When the W_Hf-V_O associate in ordered Hf0.5Zr0.5O2 in Pc, #7 (polar orthorhombic phase, Hf and Zr in alternate (001) planes, charge -2, on the O site with 2 Zr at 2.04 to 2.16 Å and 1 Hf at 2.13 Å, atom: Zr with 6 O at 2.19 to 2.50 Å and 1 W at 2.70 Å, 1.8 Å from the defect) is calculated with r2SCAN ΔSCF (remark: such values missed their lab check, which had only other elements; less sure, as charge may have moved towards the hole), the change in zirconium 3d binding energy from its perfect-crystal value is -2.22 eV and the core-hole screening component of the zirconium 3d XPS chemical shift vs. the defect-free crystal is -0.95 eV. When a Zr atom (bonded to 6 O at 1.99 to 2.26 Å; 2.1 Å from the defect's centre; 4.1 Å into the orthorhombic Hf0.5Zr0.5O2 from the interface) at an O vacancy (charge 0; 5.9 Å into the orthorhombic Hf0.5Zr0.5O2 from the interface) in a stack of orthorhombic Hf0.5Zr0.5O2(100) film on an amorphous SiO2 substrate is calculated with PBEsol ΔSCF on HSE06 geometries (remark: atoms' shifts narrowly missed their lab check; one small model of the interface; the alloy is an ordered stand-in), the ΔE_B(Zr 3d) relative to the mean defect-free o-Hf0.5Zr0.5O2 line is -0.71 eV, the ΔE_IS(Zr 3d) relative to the mean line in defect-free o-Hf0.5Zr0.5O2 is -0.21 eV and the Zr 3d final-state shift relative to the mean line of the defect-free orthorhombic Hf0.5Zr0.5O2 interior is -0.50 eV. When the La_Zr-V_O associate in ZrSiO4 in I4_1/amd, #141 (charge -1, atom: Zr with 7 O at 2.09 to 2.28 Å, 2.3 Å from the defect) is calculated with HSE06 ΔSCF on r2SCAN geometries (remark: such values missed their lab check, which had only other elements), the change in zirconium 3d binding energy from its perfect-crystal value is -0.82 eV. When a Zr atom (bonded to 6 O at 1.96 to 2.35 Å; 2.0 Å from the defect's centre; 0.3 Å into the amorphous SiO2 from the SiO2/Hf0.5Zr0.5O2 interface nearest the channel's lower face) at an O vacancy (charge 0; 0.1 Å into the amorphous SiO2 from the SiO2/Hf0.5Zr0.5O2 interface nearest the channel's lower face) in a stack of Hf0.5Zr0.5O2/SiO2 on Si(001) is calculated with HSE06 ΔSCF (remark: atoms' shifts narrowly missed their lab check; one small model of the interface; a final state kept from drawing electrons into an empty level; includes this model's interface dipole), the E_B − ⟨E_B⟩ for Zr 3d (average taken inside the amorphous Hf0.5Zr0.5O2 without the defect) is -1.11 eV. When Mg on Sc's site next to Zr on Sc's site in cubic Sc2O3 in Ia-3 (charge 0, on the Sc site with 6 O at 2.12 Å and the Sc site with 6 O at 2.08 to 2.16 Å, atom: Zr with 6 O at 2.05 to 2.15 Å, part of the defect) is calculated with PBEsol ΔSCF on r2SCAN geometries (remark: such values missed their lab check, which had only other elements), the Zr 3d core-level shift with respect to Zr_Sc in the +1 charge state is -0.30 eV. When a Zr atom (bonded to 6 O at 2.05 to 2.60 Å; 2.1 Å from the defect's centre; 1.6 Å into the amorphous ZrO2 from the interface) at an O vacancy (charge 0; 1.8 Å into the amorphous ZrO2 from the interface) in a stack of amorphous Al2O3 capped with amorphous ZrO2 is calculated with r2SCAN ΔSCF on HSE06 geometries (remark: atoms' shifts narrowly missed their lab check; one small model of the interface), the defect-induced shift in the Zr 3d binding energy of the same atom is -1.34 eV. We ran PBEsol ΔSCF on r2SCAN geometries on the point defect Tc_Zr in monoclinic ZrO2 (charge +3, atom: Zr with 7 O at 2.04 to 2.34 Å, 4.0 Å from the defect) (remark: such values missed their lab check, which had only other elements) and found that its change in zirconium 3d binding energy from its perfect-crystal value is 0.67 eV. We ran r2SCAN ΔSCF on HSE06 geometries on a Zr atom (bonded to 1 H at 1.83 Å and 4 O at 1.97 to 2.18 Å; bonded to the added H; 1.1 Å into the amorphous SiO2 from the SiO2/ZrO2 interface nearest the channel's upper face) at interstitial H (charge -1; 2.7 Å into the amorphous SiO2 from the SiO2/ZrO2 interface nearest the channel's upper face) in a stack of (001) silicon with ZrO2 over an interlayer of SiO2 (remark: atoms' shifts narrowly missed their lab check; one small model of the interface; a final state kept from drawing electrons into an empty level; without the defect, a final state kept from drawing electrons into an empty level) and found that its defect-induced shift in the Zr 3d binding energy of the same atom is -0.88 eV.